Calculated properties

Calculations on Ru in place of one Al atom 4.2 Å below the Al/Ru-terminated RuAl(110) surface with rev-vdW-DF2 (remark: this method missed its lab check on pure metals; magnetic, but relaxed without spin) yield a Ru_Al defect formation energy with chemical potentials from solid Ru and solid Al of 2.17 eV.
Calculations on the aqueous oxidation of the Si-Si bond of Si(OH)3-SiH2CH3 (a cluster model of carbon-doped silicon) by peracetic acid (3 further explicit waters, etchant at 1 mol/L, multistep oxidation) with ωB97M-V/SMD//B3LYP-D4 (remark: this method missed its lab check; the change with temperature is unreliable) yield a Gibbs free energy of activation ΔG‡ at 80 °C for the greatest climb from the reactants or any previously reached minimum of 84.4 kJ/mol and a log10 of the Eyring rate constant per bond (s⁻¹) at 80 °C and 1 M etchant of 0.4.
Calculations on the vacancy-Ag pair (VO–AgZn) in zinc oxide (ZnO) (net spin 1 μB at charge +2 and 0 μB at charge +1) with r²SCAN (remark: one charge would lose its carrier to a band; this method missed its lab check) yield a (2+/+) charge transition level above the VBM of -0.45 eV and a (2+/+) charge transition level below the CBM of 1.70 eV.
Calculations on a Ga atom (bonded to 4 O at 1.84 to 2.02 Å) in amorphous Ga-Zn mixed oxide with a molar Ga-to-Zn ratio of 5:1 (defect-free, quenched sample 5) with r2SCAN with semicore states (remark: such values missed their lab check; a learned potential made the glass) yield a ⁷¹Ga quadrupole coupling C_Q (eQV_zz/h) of -33.0 MHz.
With rev-vdW-DF2, we obtain for HNMe2 adsorbed on Pt(111), with a quarter layer of O in fcc hollows (2×2) (coverage 0.94 per nm², intact) a shortest bond from adsorbate N to surface Pt of 2.21 Å.
Calculations on the N-Ga pair (NGe–GaGe) in germanium (Ge) (in its lowest form at each charge) with HSE06 yield a ΔE^f (q = -2, E_F = E_v, hydrostatic, ΔV/V_0 = -1.5%) of -127 meV, a ΔE^f (q = -2, E_F = E_v, hydrostatic, ΔV/V_0 = +1.5%) of 114 meV, a ΔE_f at -2% biaxial strain in the (001) plane, lowest-energy defect orientation, q = -2, E_F = E_VBM of -527 meV, a ΔE_f at +2% biaxial strain in the (001) plane, lowest-energy defect orientation, q = -2, E_F = E_VBM of -219 meV, a formation energy at -1% strain under [110] uniaxial stress relative to the unstrained crystal, charge state -2, energetically most favourable orientation, Fermi level at the valence band maximum of -263 meV and a formation energy at +1% strain under [110] uniaxial stress relative to the unstrained crystal, charge state -2, energetically most favourable orientation, Fermi level at the valence band maximum of -117 meV.
With r²SCAN, we obtain for InAlP2 (P-4m2) with S on 6.25% of the P sites (1.4×10²¹ cm⁻³) (ordered alloy, periodic array of neutral dopants, at the undoped r2SCAN lattice, no spin-orbit coupling) (remark: not checked against measurements; the sampled k-points may miss some valleys) an electron Fermi energy (E_F − E_c) with the donors replaced by host atoms and their electrons compensated by jellium of 0.383 eV.
With ωB97M-V/SMD//B3LYP-D4, we obtain for the first transition state in the aqueous cleavage of the Si-O bond of Si(CH2OH)(OH)2-OSiH3 (a cluster model of a low-k film or a silane's monolayer) by F⁻ (3 further explicit waters, etchant at 1 mol/L, associative path; at this point: Si-F forms) a bond order (Wiberg) of the Si–O linkage to the departing fragment of 0.63, an IAO partial charge of the central Si of 1.78 e, an IAO-derived partial atomic charge on the O being displaced of -1.03 e and a Wiberg index of the developing Si···F bond of 0.23.
Calculations on thermal ALD of ruthenium on the (0001) surface of ruthenium by sequential exposure to (η4-buta-1,3-diene)(η6-ethylbenzene)ruthenium(0) and O₃ (doses: 10 Pa for 2 s then 100 Pa for 10 s, with 5 s purges, PhEt: ethylbenzene) with a mean-field microkinetic model on rev-vdW-DF2 (worse than guessing on published processes) (remark: this model missed its lab check; the precursor already loosens a ligand as it lands; the model has no sink for the precursor's carbon, so any that stays limits growth; self-limited growth) yield a net Ru gain per ALD cycle at a substrate temperature of 300 °C of 2.5 atoms/nm².
Calculations on Sc on Hf's site next to Ta on Hf's site in monoclinic HfO2 (space group P21/c) (in its lowest form at each charge) with r²SCAN (remark: not checked against measurements) yield a defect relaxation volume for q = 0 of -3.6 Å^3, a formation energy sensitivity to equibiaxial tensile strain in the (001) plane for the defect with charge 0, ∂E_form/∂ε of 63 meV/% and a slope of defect formation energy vs. axial tensile strain, uniaxial stress in the [100] direction, q = 0 of 17 meV/%.
With r²SCAN, we obtain for a Pt dopant on a Mg site (PtMg) in magnesium oxide (MgO) (net spin 2 μB at charge 0 and 1 μB at charge -1) (remark: such values missed their lab check) an emission FWHM at 0 K for hole capture in charge state -1 of 0.68 eV.
Calculations on ZrO₂:(Sr,Mo) in the polar Pca2₁ phase, on 3.12% and 3.12% of cation sites respectively (stress-free, one quasi-random Zr30SrMoO64 cell, uniform polarization reversal with oxygen crossing the cation planes, through Pbcm) with r2SCAN+rVV10 (remark: this method missed its lab check; real films switch at far lower fields) yield a forward intrinsic coercive field (maximum-slope estimate from the switching path) of 13.7 MV/cm and an intrinsic coercive field from the maximum slope of the switching path, backward of 14.5 MV/cm.
Calculations on the reaction O-H* + SiH3(NiPr2) → O-SiH3* + HNiPr2 (first ligand exchange) on GaN(0001) with a 3:1 OH:H₂O termination of the top-layer Ga atoms (1.05 nm² cell) with rev-vdW-DF2//r2SCAN+rVV10 (remark: not checked against measurements; other bonds change too; the polar slab has an unscreened field) yield a reaction energy ΔE, separated reactants → separated products of -0.52 eV, a product-complex energy relative to the separated reactants (products adsorbed, not yet desorbed) of -0.88 eV and a desorption energy E_des (gaseous product) of 0.36 eV.
Calculations on an ordered alloy with Ru on 1 of 16 Cu sites in Cu (space group Fm-3m) (neutral Cu15Ru cell of symmetry Im-3m, in tension along [110], other stresses relaxed) with r²SCAN (remark: run without spin, though a magnetic state lies lower at the highest stress) yield a true stress σ at a tensile strain of 1% of 1.41 GPa, a true stress σ at a tensile strain of 2.5% of 3.14 GPa, a true stress σ at a tensile strain of 5% of 4.84 GPa, a true stress σ at a tensile strain of 6.2% of 5.16 GPa, a true stress σ at a tensile strain of 6.8% of 5.20 GPa and a true stress σ at a tensile strain of 7.5% of 5.15 GPa.
Calculations on CH₂C* → CH₂* + C* on Al/Co-terminated CoAl(110) with optB88-vdW//rev-vdW-DF2 (remark: not checked against measurements) yield a ΔE_rxn (species adsorbed separately) of 0.63 eV.
Calculations on an O atom (bonded to 3 In and 1 Zn at 1.99 to 2.37 Å) (the higher in coupling of 2 such) in amorphous In-Zn mixed oxide with a molar In-to-Zn ratio of 5:1 (defect-free, quenched sample 6) with r2SCAN with semicore states (remark: such values missed their lab check; a learned potential made the glass; the sign means little, as η is near 1) yield a ¹⁷O quadrupole coupling constant (C_Q) of 3.26 MHz.